When the reaction MoCl5 → MoCl4* + Cl* at a full inhibitor layer of phenol (bound by phenol → C6H5O* + ½ H2; 5.6 per nm²) on bare TiN(100) surface (1.78 nm² cell, gas at 10 Pa) is calculated with transition-state theory on optB88-vdW//r2SCAN+rVV10 (remark: not checked against measurements; from a constrained structure, not a true saddle; the top may be a constrained point on the way into the layer; with estimated vibrations), the lg of the reactive collision probability at the surface at 400 °C is -36.8.
When the reaction [C4H6O]H* + RuO4 → [C4H6O]ORuO2(OH)* at a full inhibitor layer of butanal (bound by butanal → C4H7O* + ½ H2; 3.8 per nm²) on clean (0001) facet of Ru (1.57 nm² cell, gas at 10 Pa) is calculated with transition-state theory on optB88-vdW//r2SCAN+rVV10 (remark: not checked against measurements; its electronic state is in doubt; with estimated vibrations), the lg of the reactive collision probability at the surface at 250 °C is -0.3.
We ran transition-state theory on rev-vdW-DF2//r2SCAN+rVV10 on the reaction [C4H9S]* + MoO2Cl2 → Cl* + [C4H9S]MoO2Cl at a full inhibitor layer of butanethiol (bound by BuSH → C4H9S* + ½ H2; 6.5 per nm²), less one molecule per cell, on bare NiAl(110) surface (0.92 nm² cell, gas at 10 Pa) (remark: not checked against measurements; from a constrained structure, not a true saddle; the products lie above the transition state; the reference layer relaxed to a lower form; the top may be a constrained point on the way into the layer; with estimated vibrations) and found that its lg of the reactive collision probability at the surface at 400 °C is -2.6.
When the reaction O-H* + Ru(acac)3 → O-Ru(acac)2* + Hacac (Ru(acac)3 = tris(acetylacetonato)ruthenium) at a full inhibitor layer of (dimethylamino)trimethylsilane (bound by SiMe3(NMe2) + H* → SiC3H9* + C2H7N; 0.7 per nm²) on methylated amorphous SiO₂ with 2.8 × 10¹⁴ Si-CH₃/cm² and 1.4 × 10¹⁴ OH/cm² (SiOCH model) (1.45 nm² cell, gas at 10 Pa) is calculated with transition-state theory on HSE06-D3(BJ)//r2SCAN+rVV10 (remark: not checked against measurements; an unconfirmed saddle; one patch of a glass that a learned potential made; the slab may have a lower form; with estimated vibrations), the lg of the reactive collision probability at the surface at 250 °C is -14.9.
We ran transition-state theory on optB88-vdW//r2SCAN+rVV10 on the reaction MoO2Br2 → MoO2Br* + Br* at a full inhibitor layer of butanethiol (bound by BuSH → C4H9S* + ½ H2; 5.9 per nm²) on clean (110) facet of Mo (1.54 nm² cell, gas at 10 Pa) (remark: not checked against measurements; from a constrained structure, not a true saddle; the inhibitors move aside, over an unknown barrier; the top may be a constrained point on the way into the layer; with estimated vibrations) and found that its lg of the reactive collision probability at the surface at 400 °C is -15.9.
We ran transition-state theory on rev-vdW-DF2//r2SCAN+rVV10 on the reaction O-H* + SiHCl3 → O-SiHCl2* + HCl on amorphous Al2O3 with 7.2 OH per nm² (1.11 nm² cell, gas at 10 Pa) (remark: this method missed its lab check on sticking probabilities; a lower path may exist; an adduct forms first, over the path's highest saddle; one patch of a glass that a learned potential made; other bonds change too; the slab has a lower form) and found that its lg of the reactive collision probability at the surface at 250 °C is -2.4.
We ran transition-state theory on r2SCAN+rVV10 on the reaction Ru(EtCp)2 → C14H17Ru* + H* (by C-H scission; Ru(EtCp)2 = bis(ethylcyclopentadienyl)ruthenium) at a full inhibitor layer of butanethiol (bound by BuSH → C4H9S* + ½ H2; 5.9 per nm²) on clean (100) facet of Cu (1.01 nm² cell, gas at 10 Pa) (remark: not checked against measurements; a surface atom is drawn up, over an unknown barrier; from a constrained structure, not a true saddle; its electronic state is in doubt; with estimated vibrations) and found that its lg of the reactive collision probability at the surface at 250 °C is -43.0.
When the reaction Mo(C6H6)2 → Mo(C6H6)* + C6H6 on wurtzite CoO(0001) with 5.7 bridging OH per nm² (a model of cobalt's native oxide) (1.40 nm² cell, gas at 10 Pa) is calculated with transition-state theory on rev-vdW-DF2//r2SCAN+rVV10 (remark: this method missed its lab check on sticking probabilities; a lower path may exist; a structure isn't fully relaxed; this method nearly closes the oxide's gap), the lg of the reactive collision probability at the surface at 250 °C is -6.3.
We ran transition-state theory on optB88-vdW//r2SCAN+rVV10 on the reaction O-H* + Hf(NMe2)4 → O-Hf(NMe2)3* + HNMe2 (Hf(NMe2)4 = tetrakis(dimethylamido)hafnium) at a full inhibitor layer of bis(dimethylamino)dimethylsilane (bound by SiMe2(NMe2)2 + H* → SiC4H12N* + C2H7N; 2.0 per nm²) on Mo native oxide, modeled as a-MoO₃ with 4.1 OH/nm² (1.46 nm² cell, gas at 10 Pa) (remark: not checked against measurements; from a constrained structure, not a true saddle; one patch of a glass that a learned potential made; the true top may be higher; with estimated vibrations) and found that its lg of the reactive collision probability at the surface at 250 °C is 0.0.
We ran transition-state theory on r2SCAN+rVV10 on the reaction Mo(NMe2)3* + H2 → MoH(NMe2)2* + HNMe2 (with further changes of bonds) on hydroxylated monoclinic ZrO2(-111), with 4.5 bridging OH per nm², carrying the product of O-H* + Mo(NMe2)4 → O-Mo(NMe2)3* + HNMe2 (1.33 nm² cell, gas at 10 Pa) (remark: not checked against measurements; a barrierless path may exist; the precursor's own reaction is doubtful) and found that its lg of the reactive collision probability at the surface at 250 °C is -10.5.
When the reaction [C4H9S]* + Hf(NMe2)4 → NMe2* + [C4H9S]Hf(NMe2)3 (Hf(NMe2)4 = tetrakis(dimethylamido)hafnium) at a full inhibitor layer of butanethiol (bound by BuSH → C4H9S* + H*; 4.4 per nm²), less one molecule per cell, on clean NiSi(010) (Pnma setting, b the shortest axis) (1.13 nm² cell, gas at 10 Pa) is calculated with transition-state theory on r2SCAN+rVV10 (remark: not checked against measurements; from a constrained structure, not a true saddle; the reference layer relaxed to a lower form; the slab has a lower form; with estimated vibrations), the lg of the reactive collision probability at the surface at 250 °C is -23.3.
When the reaction MoO2(acac)2 → C10H13MoO6* + H* (by C-H scission, on the surface's metal atoms; MoO2(acac)2 = bis(acetylacetonato)dioxomolybdenum) on bare cubic TaN(100), distorted (1.54 nm² cell, gas at 10 Pa) is calculated with transition-state theory on rev-vdW-DF2//r2SCAN+rVV10 (remark: this method missed its lab check on sticking probabilities; a structure isn't fully relaxed; crowded by its periodic images; its electronic state is in doubt; other bonds change too; the ideal slab's distortion is peculiar to this cell), the lg of the reactive collision probability at the surface at 250 °C is 0.0.
We ran transition-state theory on HSE06-D3(BJ)//r2SCAN+rVV10 on the reaction Mo(C6H6)2 → Mo(C6H6)* + C6H6 on a-TiO₂ slab with 4.1 surface OH per nm² (1.46 nm² cell, gas at 10 Pa) (remark: r2SCAN+rVV10 missed its lab check on sticking probabilities; a lower path may exist; a spin crossing wasn't calculated; a structure isn't fully relaxed; one patch of a glass that a learned potential made; the saddle covers only part of the step; the saddle may be that of another motion) and found that its lg of the reactive collision probability at the surface at 250 °C is -1.0.
We ran transition-state theory on optB88-vdW//r2SCAN+rVV10 on the reaction OH* + OctPO3H2 → C8H18O3P* + H2O (with further changes of bonds; OctPO3H2 = octylphosphonic acid) on a-HfO₂ slab with 6.7 surface OH per nm² (2.39 nm² cell, gas at 10 Pa) (remark: r2SCAN+rVV10 missed its lab check on sticking probabilities; a lower path may exist; no saddle was found; one patch of a glass that a learned potential made; with estimated vibrations) and found that its lg of the reactive collision probability at the surface at 250 °C is 0.0.
We ran transition-state theory on rev-vdW-DF2//r2SCAN+rVV10 on the reaction MoO2Cl2 → MoO2Cl* + Cl* at a full inhibitor layer of aniline (bound by aniline → C6H6N* + ½ H2; 3.4 per nm²), less one molecule per cell, on bare WC(0001), ending in W (0.88 nm² cell, gas at 10 Pa) (remark: not checked against measurements; an upper limit; the layer has a lower form; with estimated vibrations) and found that its lg of the reactive collision probability at the surface at 400 °C is 0.0.
We ran transition-state theory on HSE06-D3(BJ)//r2SCAN+rVV10 on the reaction O-H* + Hf(NMe2)4 → O-Hf(NMe2)3* + HNMe2 (Hf(NMe2)4 = tetrakis(dimethylamido)hafnium) on hydroxylated rutile SnO2(110), with 4.7 terminal OH and 4.7 bridging OH per nm² (1.29 nm² cell, gas at 10 Pa) (remark: r2SCAN+rVV10 missed its lab check on sticking probabilities; a lower, reacted state exists; an upper limit; no saddle was found; sensitive to the slab's thickness) and found that its lg of the reactive collision probability at the surface at 250 °C is 0.0.